Calculated properties

## amorphous WO3 with 4.1 OH per nm² (a model of tungsten's native oxide), reaction O-H* + Ru(PhEt)(Et-chd) → O-Ru(Et-chd)(PhEt·H)* (Ru(PhEt)(Et-chd) = (1-ethyl-1,4-cyclohexadiene)(ethylbenzene)ruthenium), 1.46 nm² cell
optB88-vdW//r2SCAN+rVV10 results
remark: not checked against measurements; one patch of a glass that a learned potential made; the path runs on past a lower product
reaction energy (from the separated reactants to the adsorbed products): -1.43 eV

## a-In–Ga–Zn–O with cation ratio In:Ga:Zn = 3:1:1, O atom (neighbours In at 2.09 Å (which has 5 O), In at 2.17 Å (5 O), In at 2.19 Å (5 O); 2.44 Å from the defect) at an O vacancy (charge +2; the missing O was bonded to 4 In; nearest metals In at 2.3 Å, In at 2.4 Å, In at 2.5 Å, In at 2.6 Å and In at 3.6 Å)
LAK ΔSCF on r2SCAN geometries results
remark: not checked against measurements; a learned potential made the glass; without the cell's charged background, about 0.2 eV higher per unit of positive charge
core-level O 1s binding-energy shift (relative to its element's mean in the defect-free film): 0.26 eV

## Co/Si-terminated CoSi2(110) slab with Ti substituted for one of its top-layer Si atoms
BEEF-vdW on rescaled rev-vdW-DF2 geometries results
remark: the same calculation in rev-vdW-DF2 missed its lab check on pure metals
substitution energy (Ti taken from solid Ti, Si returned to solid Si): 0.02 eV
segregation energy (from the like site 3.8 Å deep, negative if this site is favored): 0.27 eV

## a-SiO2 with an areal fluorine density of 4.1×10¹⁴ cm⁻², reaction Si* + F* + H2(g) → SiH* + HF(g) at a top Si atom (originally bonded to 3 O and 1 F), periodic surface cell, 1.45 nm² in area
r2SCAN+rVV10 results
remark: not checked against measurements; one patch of a glass that a learned potential made
reaction energy of the ligand's uptake: 1.46 eV

## Ge-substituted Pca2₁ ZrO2, 3.12% of cation sites, fully relaxed (zero stress), one Zr31GeO64 SQS realization, single ferroelectric domain, Voigt axes 1 ∥ long lattice vector and 3 ∥ P counted from fluorite
r2SCAN+rVV10 results
remark: not checked against measurements
piezoelectric constant d33: -2.6 pm/V
piezoelectric constant d31: -3.7 pm/V
piezoelectric constant d32: -3.1 pm/V
piezoelectric constant d15: -3.8 pm/V
piezoelectric constant d24: 10.0 pm/V
piezoelectric constant d33,f of a clamped film (along c): -4.60 pm/V

## reaction SbCl2(SH)(g) + e⁻ → SbCl(SH)⁺(g) + Cl⁻(g) + e⁻
ωB97M-V//ωB97X-D3(BJ) results
remark: not checked against measurements
thermochemical threshold energy at 0 K: 7.54 eV

## silicon, C–Co complex (C_Si–Co_i), charge 0, spin 1/2, about C2v symmetry, nucleus: Si with 4 Si at 2.35 to 2.40 Å and 1 Co at 2.50 Å, 2.5 Å from the atom with the most spin
HSE06 hybrid DFT results
remark: the isotropic part lacks core polarization
principal ²⁹Si hyperfine value (smallest in size): -0.89 MHz
principal ²⁹Si hyperfine value (middle in size): -4.72 MHz
principal ²⁹Si hyperfine value (largest in size): -5.56 MHz

## unimolecular decomposition of the free HfF(NH2) cation to F + Hf(NH2)⁺
ωB97M-V//ωB97X-D3(BJ) results
remark: not checked against measurements; spin-contaminated
dissociation energy at 0 K: 6.09 eV

## Cu (Fm-3m), solute Si on the (111) surface, unreconstructed, with the B step (close-packed, with a triangular microfacet), on the vicinal (332) surface with terraces 11.7 Å wide, one Si per 7.6 Å of step, with Si in place of a top-layer Cu atom at the step's foot
DFT (PBEsol) results
height above the unrelaxed step edge: -2.04 Å
offset from the unrelaxed step edge towards the lower terrace: 0.84 Å
shortest Si-Cu distance: 2.44 Å

## B2H6 adsorbed on TiN(111), with a full layer of O in the places of the next N, coverage 1.08 per nm², intact
r2SCAN+rVV10 results
remark: an idealized termination
net Bader charge on the adsorbate: 0.01 e
work function change on adsorption: 0.00 eV

## elementary step C2H6* → 2CH3* on the Rh(211) surface
harmonic transition-state theory on rev-vdW-DF2 results
remark: this method missed its lab check on barriers
log10 of the forward rate constant in s⁻¹ (200 °C): -2.1
log10 of the forward rate constant in s⁻¹ (300 °C): 0.4
log10 of the forward rate constant in s⁻¹ (400 °C): 2.2
log10 of the backward rate constant in s⁻¹ (300 °C, per site at unit coverages): -2.4
log10 of the reaction probability per collision from the gas (300 °C): -10.8

## am-InGaZnO4, Ga atom (bonded to 4 O; 3.54 Å from the defect) at an O vacancy holding one H (charge +1; as H on metal; the missing O was bonded to 3 In and 1 Zn; nearest metals Zn at 1.9 Å, In at 2.0 Å, In at 2.4 Å, In at 2.4 Å and Ga at 3.5 Å)
r2SCAN meta-GGA results
remark: such values missed their lab check; a learned potential made the glass
quadrupole coupling C_Q of ⁷¹Ga: -13.4 MHz
field-gradient asymmetry η: 0.58

## Ru substituting for W in amorphous W4N, mean of the per-site values
RPBE on r2SCAN geometries results
remark: not checked against measurements; a learned potential made the glass; sites were chosen for an easy hop of the host's atom
binding energy to a neighbouring W vacancy (positive if they attract): -0.05 eV
barrier to hop into a neighbouring W vacancy: 0.70 eV
activation energy of the vacancy hop relative to W's own (barrier difference less binding): 0.01 eV

## 4H-silicon carbide, N–N complex (N_i–N_i), 4H polytype, charge -1, spin 1/2, about C1 symmetry, nucleus: Si with 4 C at 1.85 to 1.90 Å, 2.52 Å from the atom with the most spin
r2SCAN on HSE06 geometries results
remark: this charge is never the stable one
net spin on the atom (in its Voronoi cell): 0.058 electrons

## B2 AuZn (Pm-3m), (001) top surface, current along [100], single crystal with fully diffuse surfaces
r2SCAN + a Boltzmann size-effect model results
remark: not checked against measurements; its bulk resistivity comes from a calculation that missed its lab check; the phonons aren't converged; the lattice has imaginary phonons at 295 K in one or more functionals
thin-film resistivity at 295 K (5 nm thick): 21.1 μΩ cm
thin-film resistivity at 295 K (10 nm thick): 15.9 μΩ cm
thin-film resistivity at 295 K (20 nm thick): 13.1 μΩ cm

## SrTiO3/CaZrO3 superlattice (perovskite structure, (110) orientation), 1 and 1 cation planes in turn, stress-free, space group Ccc2, pseudocubic axes a ≤ b, single domain at 0 K and fixed strain
DFT-LDA results
remark: the same calculation in r2SCAN+rVV10 missed its lab check; the cell is polar, so this may be a frozen ferroelectric's response; omits the quantum motion that keeps real SrTiO3 non-polar
mean static permittivity: 38.4
static permittivity normal to the layers: 49.9
static permittivity along a: 46.2
static permittivity along b: 46.2
static permittivity along c: 22.8

## gaseous Fe(CO)3(CNMe), name: tricarbonyl(methyl isocyanide)iron
ωB97M-V//ωB97X-D3(BJ) results
remark: not checked against measurements; a ground state's spin is unsure; spin-contaminated
vertical electron affinity: 0.62 eV

## an S vacancy near the interface of amorphous Al2O3 on monolayer MoS2, 1.5 Å into the monolayer MoS2 from interface 1, total charge 0, reaction: the S vacancy + H2 → 2 H on its cations
r2SCAN+rVV10 results
remark: one path at one site in one model; not checked against measurements
energy of the initial state relative to the neutral site alone and H2 in the gas: 0.01 eV
energy of the final state relative to the neutral site alone and H2 in the gas: -0.25 eV

## germanium, substitutional Ag dopant, spin magnetic moments of 2 and 1 μB in charge states -1 and -2, respectively
r2SCAN meta-GGA results
remark: the spin is unsure; such values missed their lab check
relaxation energy (charge -1, from the geometry of charge -2): 0.05 eV
Huang Rhys factor (charge -1, from the geometry of charge -2): 4.8
effective phonon energy (charge -1, along the -1/-2 configuration coordinate): 10 meV
relaxation energy (charge -2, from the geometry of charge -1): 0.05 eV
Huang Rhys factor (charge -2, from the geometry of charge -1): 4.7
effective phonon energy (charge -2, along the -1/-2 configuration coordinate): 11 meV

## amorphous In-Zn mixed oxide with a molar In-to-Zn ratio of 5:1, In atom (with a share of the trapped electrons; neighbours O at 2.16, 2.19 and 2.25 Å; nearest metal In at 3.01 Å; 1.9 Å from the defect) at an O vacancy (charge 0; the missing O was bonded to 3 In; nearest metals In at 1.9 Å, In at 2.5 Å, In at 2.5 Å, In at 3.1 Å and In at 3.3 Å)
LAK ΔSCF on r2SCAN geometries results
remark: not checked against measurements; a learned potential made the glass; it may ionize in a larger cell
core-level In 3d binding-energy shift (relative to its element's mean in the defect-free film): -0.34 eV

## dissociation of gaseous TiCl3⁺ into TiCl2 and Cl⁺
ωB97M-V//ωB97X-D3(BJ) results
remark: not checked against measurements
dissociation energy at 0 K: 8.20 eV

## a-In–Ga–Zn–O with cation ratio In:Ga:Zn = 1:3:6, Ga atom (bonded to 4 O; 3.18 Å from the defect) at an O vacancy (charge 0; the missing O was bonded to 1 In, 2 Ga and 1 Zn; nearest metals Ga at 1.6 Å, Ga at 1.7 Å, Zn at 1.8 Å, In at 2.8 Å and Ga at 3.2 Å)
r2SCAN meta-GGA results
remark: such values missed their lab check; a learned potential made the glass
quadrupole coupling C_Q of ⁷¹Ga: 9.4 MHz
field-gradient asymmetry η: 0.41

## am-Ga2O3, Ga atom (bonded to 4 O; 3.82 Å from the defect) at an O vacancy holding one H (charge +1; as H on metal; the missing O was bonded to 4 Ga; nearest metals Ga at 1.8 Å, Ga at 2.1 Å, Ga at 2.2 Å, Ga at 2.3 Å and Ga at 3.4 Å)
r2SCAN meta-GGA results
remark: not checked against measurements; a learned potential made the glass; without the cell's charged background, about 0.2 eV higher per unit of positive charge; with the core hole its sign may differ
initial-state Ga 1s binding-energy shift (relative to its element's mean in the defect-free film): 0.23 eV
initial-state Ga 1s binding-energy shift (relative to the same atom without the defect): 0.03 eV

## silylation channel of the gas-phase AlCl3 + SiH4 reaction leading to Al(SiH3)Cl2 + HCl
ωB97M-V//ωB97X-D3(BJ) results
remark: not checked against measurements
reaction enthalpy at 298 K: 144.8 kJ/mol
Gibbs energy of reaction at 100 °C and 1 bar: 134.9 kJ/mol
Gibbs energy of reaction at 200 °C and 1 bar: 132.5 kJ/mol
Gibbs energy of reaction at 300 °C and 1 bar: 130.1 kJ/mol
Gibbs energy of reaction at 400 °C and 1 bar: 127.6 kJ/mol

## a-In–Ga–Zn–O with cation ratio In:Ga:Zn = 2:1:1, O atom (neighbours Ga at 2.08 Å (which has 4 O), In at 2.10 Å (5 O), In at 2.14 Å (5 O), In at 2.35 Å (6 O); 2.44 Å from the defect) at an O vacancy holding two H (charge +1; as two H on metals; the missing O was bonded to 1 In, 1 Ga and 1 Zn; nearest metals Zn at 1.7 Å, Ga at 2.0 Å, In at 2.3 Å, Ga at 2.8 Å and Zn at 3.6 Å)
r2SCAN meta-GGA results
remark: a learned potential made the glass; the structure isn't a minimum in HSE06; this form is never the stable one in HSE06
net s spin on the atom (in its PAW sphere): 0.003 electrons
net p spin on the atom (in its PAW sphere): 0.060 electrons

## SiH2(GeH3)–GeH3 + H2O (aqueous Si–Ge cleavage assisted by H3PO4, SiGe cluster model), reactants plus 3 explicit H2O, etchant conc. 1 M, direct non-adduct route
ωB97M-V/SMD//B3LYP-D4 results
remark: this method missed its lab check; a structure keeps a stray imaginary mode
electronic energy of the intermediate relative to the separated reactants (with the bond broken and a new group on the center): 85.6 kJ/mol

## monoclinic zirconia (P21/c), N–vacancy complex (N_O–V_O), charge 0, spin 1/2, on the O site with 4 Zr at a mean 2.21 Å and the O site with 3 Zr at a mean 2.09 Å, about C1 symmetry, nucleus: Zr with 5 O at 2.06 to 2.29 Å and 1 N at 2.09 Å, 3.48 Å from the atom with the most spin
HSE06 hybrid DFT results
net spin on the atom (in its Voronoi cell): 0.187 electrons
net s spin on the atom (in its PAW sphere): 0.012 electrons
net p spin on the atom (in its PAW sphere): 0.004 electrons
net d spin on the atom (in its PAW sphere): 0.076 electrons
net f spin on the atom (in its PAW sphere): 0.001 electrons

## the reaction cyclo[CCHCH(O)CHCH]* → cyclo[CCCH(O)CHCH]* + H* on Ir(211)
RPBE//rev-vdW-DF2 results
activation barrier from the adsorbed reactant: 1.01 eV

## free-standing SnO2 in the rutile structure (P42/mnm, (100) slab, thickness = 6 cation layers), bare slab, in-plane cell relaxed, areas from the unrelaxed cell
r2SCAN on r2SCAN+rVV10 geometries results
remark: not checked against measurements
surface energy (mean of both faces): 1.4 J/m²
energy relative to the bulk rutile (P42/mnm) phase: 446.2 meV per cation
magnitude of the difference between its faces' vacuum levels: 0.00 eV

## Si-terminated C54 TiSi2(010) with a flat, clean surface, cut with its top layer 0.72 Å above the next (Ti) layer, 163 Å² surface cell, with a the shortest axis and c the longest
PBEsol + Boltzmann transport results
remark: the same calculation in r2SCAN missed its lab check on pure metals; the bare face reconstructs in this cell
diffuseness 1 - p of electron scattering (share of drift momentum lost, 0 if specular): 0.422
added resistivity times thickness per surface of a thick film (averaged over current directions): 8.18 μΩ cm nm
added resistivity times thickness per surface of a thick film (current along [100]): 4.53 μΩ cm nm
added resistivity times thickness per surface of a thick film (current along [001]): 12.00 μΩ cm nm
diffuseness 1 - p of electron scattering (share of drift momentum lost, 0 if specular) (before relaxation): 0.158
added resistivity times thickness per surface of a thick film (if it were fully diffuse): 19.38 μΩ cm nm

## SiH2(OH2) → SiH2 + H2O (gas phase)
PBE0-D3(BJ)//ωB97X-D3(BJ) results
remark: not checked against measurements
bond dissociation energy at 0 K: 0.64 eV

## a 4-atom Ag cluster on bare β-Si3N4(0001), lowest form found, unreacted with the surface
r2SCAN+rVV10 results
remark: this method missed its lab check; the surface is metastable, as it has a lower form
binding energy per atom against isolated adatoms (positive if bound): 0.17 eV
energy to detach one atom as an isolated adatom: 0.27 eV
energy per atom relative to the bulk metal: 0.49 eV
binding energy per atom against free atoms (positive if bound): 2.68 eV
energy to split into adsorbed clusters of 2 and 2 atoms: 0.38 eV